Calculated properties

With r2SCAN, we obtain for ZrIr2Si (Cmcm) (-2.25% biaxial strain in the (010) plane) a density of states within about 0.2 eV of the Fermi energy of 0.544 states/eV per atom, an energy difference ΔE with respect to the unstrained lattice of 23.86 meV per atom and an avg. in-plane stress (+ = tension) of -11.03 GPa.

With vdW-DF-cx, we obtain for La4Pb2O (I4/mmm) (-1.2% [100] uniaxial strain) a density of states within about 0.2 eV of the Fermi energy of 1.193 states/eV per atom.

Calculations on AuSbO2 (R-3m) with r2SCAN yield a density of states within about 0.2 eV of the Fermi energy of 0.917 states/eV per atom and an average band velocity magnitude at EF of 3.294 10⁵ m/s.

With PBEsol, we obtain for CeCuIn2 (Cmcm) (with the lattice vectors of CePdIn2) (remark: doubtful: the average over energy may be far from the value at the Fermi level itself, and can even change the other way) a density of states within about 0.2 eV of the Fermi energy of 2.976 states/eV per atom.

With r2SCAN, we obtain for Sc5Ag4Al (P4/mmm) a density of states within about 0.2 eV of the Fermi energy of 0.666 states/eV per atom, a polycrystalline shear modulus in the Voigt-Reuss-Hill approximation of 36.35 GPa, a Young's modulus (Voigt–Reuss–Hill average) of 95.75 GPa, a c11 of 113.5 GPa, a c12 of 71.27 GPa and a c13 of 75.30 GPa.

With PBEsol, we obtain for Sc4TiCd5 (P4/mmm) a density of states within about 0.2 eV of the Fermi energy of 1.099 states/eV per atom, a DOS spin polarization near EF of -2.64 %, a polycrystalline shear modulus in the Voigt-Reuss-Hill approximation of 34.91 GPa, a Young's modulus (Voigt–Reuss–Hill average) of 91.42 GPa, a c11 of 95.97 GPa and a c12 of 70.15 GPa.

With WC, we obtain for AgIn4 (I41/a) a density of states within about 0.2 eV of the Fermi energy of 0.440 states/eV per atom.

Calculations on Nb3B4 (Immm) (under biaxial strain of +2% in the (100) plane, other dimensions fixed) with MS0 yield a density of states within about 0.2 eV of the Fermi energy of 0.308 states/eV per atom.

Calculations on CuAuSn (R-3m) (with the lattice vectors of CuInSn) with r2SCAN yield a density of states within about 0.2 eV of the Fermi energy of 0.379 states/eV per atom.

Calculations on NbRuN (P4/nmm) with WC yield a density of states within about 0.2 eV of the Fermi energy of 0.715 states/eV per atom.

With HSE06, we obtain for BaMgF2 (R-3m) a density of states within about 0.2 eV of the Fermi energy of 0.098 states/eV per atom.

Calculations on PtCu6Tl (P-6m2) with r²SCAN-L (remark: doubtful) yield a density of states within about 0.2 eV of the Fermi energy of 0.322 states/eV per atom.

Calculations on ScNbRuIn (P4mm) (+0.8% [100] uniaxial strain) with r2SCAN yield a density of states within about 0.2 eV of the Fermi energy of 0.756 states/eV per atom, an average band velocity magnitude at EF of 2.486 10⁵ m/s, an energy difference ΔE with respect to the unstrained lattice of 0.703 meV per atom and a uniaxial stress σ (positive in tension) of 1.607 GPa.

With r2SCAN, we obtain for Pt8Zr (I4/mmm) a density of states within about 0.2 eV of the Fermi energy of 0.891 states/eV per atom.

Calculations on TiMoRu2 (P4/mmm) (-0.8% isotropic strain within the (100) plane) with LDA (remark: doubtful: the average over energy may be far from the value at the Fermi level itself, and can even change the other way) yield a density of states within about 0.2 eV of the Fermi energy of 0.772 states/eV per atom.

With MGGAC, we obtain for ordered Ta3Te1.5S0.5 (Amm2) (remark: doubtful) a density of states within about 0.2 eV of the Fermi energy of 0.598 states/eV per atom.

With PBEsol, we obtain for VRu7 (P-6m2) a density of states within about 0.2 eV of the Fermi energy of 0.995 states/eV per atom, a polycrystalline shear modulus in the Voigt-Reuss-Hill approximation of 191.9 GPa, a Young's modulus (Voigt–Reuss–Hill average) of 482.0 GPa, a c11 of 576.9 GPa, a c12 of 205.8 GPa and a c13 of 189.2 GPa.

With PBEsol, we obtain for MgTi3Ru4 (R-3m) (+1% isotropic strain within the (0001) plane) a density of states within about 0.2 eV of the Fermi energy of 0.648 states/eV per atom, an energy difference ΔE with respect to the unstrained lattice of 2.602 meV per atom and an avg. in-plane stress (+ = tension) of 3.042 GPa.

Calculations on BaPd2Cd (Pmmn) with HSE06 yield a density of states within about 0.2 eV of the Fermi energy of 0.282 states/eV per atom.

With r²SCAN+SOC, we obtain for Hf3Zr3GeSi2 (P-62m) a density of states within about 0.2 eV of the Fermi energy of 0.502 states/eV per atom.

With vdW-DF2, we obtain for CoMgGe (P4/nmm) a density of states within about 0.2 eV of the Fermi energy of 0.586 states/eV per atom.

Calculations on Pt5AgSe (P4/mmm) with r²SCAN+rVV10 yield a density of states within about 0.2 eV of the Fermi energy of 0.510 states/eV per atom.

With LDA, we obtain for Zr4AuCu (I422) a density of states within about 0.2 eV of the Fermi energy of 1.373 states/eV per atom.

Calculations on MnCo2Zn3 (Cmmm) with LDA yield a density of states within about 0.2 eV of the Fermi energy of 0.914 states/eV per atom, a DOS spin polarization near EF of -55.60 % and a largest single-site spin moment (m_max) of 2.969 μB.